Compound, Space group, System, Functional, Remark, Static permittivity, measured
La2ZnHfO6, #148, on the lattice of La2ZnPtO6, r²SCAN, -, 42.9, -
Sr2MgSbAs, #36, -, GGA-PBEsol, doubtful, 15.8, -
Ga4AlAs2N3, #1, -, GGA-PBEsol, doubtful, 14.8, -
10H-ZnS, -, -1.5% biaxial strain in the (11-20) plane, r²SCAN, -, 8.3, "unstrained ZnS (zincblende, F-43m): static permittivity = 8.1"
zinc blende BP, #216, -, BLYP, -, 8.9, "static permittivity = 11 (zincblende, 300 K)"
ordered BaSe0.25Te0.75, #65, -0.8% biaxial strain in the (001) plane, r²SCAN, -, 12.0, -
Ca2H3Cl, #164, -, r2SCAN+D3(BJ), -, 12.2, -
RbAsF4, #5, -, GGA-PBEsol, -, 6.8, -
ZrGeO4, #65, -, SG4, -, 24.7, -
Cu2CdSiS4, Pmn21, at 2.5 GPa, GGA-PBEsol, doubtful, 9.9, -
GaAsO4, #65, -, GGA-PBEsol, doubtful, 16.0, -
KCa2InCl6, #146, -, r²SCAN, -, 12.0, -
KLi2BP2, #139, -, GGA-PBEsol, -, 11.5, -
NaLi2BiBr6, #148, +2.25% biaxial strain in the (0001) plane, r²SCAN, -, 13.7, -
Ca6ZrSe8, Fm-3m, at 4 GPa, r²SCAN, -, 11.4, -
Li3AsO4, #121, -, GGA-PBEsol, -, 5.9, -
YLuV2O8, #82, -, r2SCAN+D3(BJ)-ATM, -, 15.6, -
SbInO3, R3c, -, GGA-PBEsol, -, 12.5, -
KNa2VSe4, #121, -, r²SCAN, doubtful, 10.2, -
RbCdIrI2Br2Cl2, #1, -, GGA-PBEsol, -, 6.5, -
Mg2Cd3SSe4, #44, -, r²SCAN, -, 8.3, -
RbSbTe2, #160, -, GGA-PBEsol, doubtful, 34.3, -
PdHgF6, R-3, -, GGA-PBEsol, -, 7.7, -
MgAl2O4 spinel, -, +2% uniaxial strain along [110], r²SCAN, -, 8.1, "unstrained MgAl2O4 (spinel, Fd-3m): static permittivity = 8 (298 K, at 1 MHz)"
Na2YSbTe4, P2/m, on the lattice of Na2LaSbTe4, GGA-PBEsol, doubtful, 36.5, -
K2GaScO4, P2/m, -, GGA-PBEsol, -, 16.1, -
Sn2CN4, #41, +1.2% uniaxial strain along [001], GGA-PBEsol, -, 11.4, -
K2BeGeTe4, I-4, +2% biaxial strain in the (001) plane, r²SCAN, -, 12.6, -
AgZnAsSe4, #82, -, GGA-PBEsol, doubtful, 17.0, -
LiZn2AlS4, #121, -, r²SCAN, -, 7.5, -
CsHF, C2/m, -0.75% uniaxial strain along [100], GGA-PBEsol, -, 6.6, -
LaBiO2Br2, P4mm, -, GGA-PBEsol, -, 34.1, -